{"formula": "Cd₃SeTe₂", "sg": "Imm2", "case": "-1.5% biaxial strain in the (010) plane", "xc": "WC", "electron effective mass [m_0]": 0.05}
{"formula": "Si₃C", "sg": "P3m1", "xc": "MACE-MPA-0 (machine-learned potential)", "volume [Å3/atom]": 14.7}